First-principles data

With GGA-PBE, we obtain for AuCo4GaS8 (F-43m) an average electron effective mass of 0.48 m_0.
With GGA-PBE, we obtain for InGaAsBi (P3m1) a volumetric mass density of 6.156 g/cm³, a nearest-neighbor distance averaged over all atoms of 2.692 Å, a unit-cell edge length a of 4.425 Å, a lattice parameter c of 7.450 Å and an average distance from the Bi site to its 4 nearest neighbors of 2.860 Å.